Crystal  Symmetry  System  Functional  Energy given off on taking up H2 [eV per molecule]  Mass that the first step takes up as H2 [%]  Energy given off on taking up O2 [eV per molecule]  Mass that the first step takes up as O2 [%]
Tb2MgPd2  #127  species: H2 O2  DFT (r2SCAN)  1.74  0.36  12.01  4.3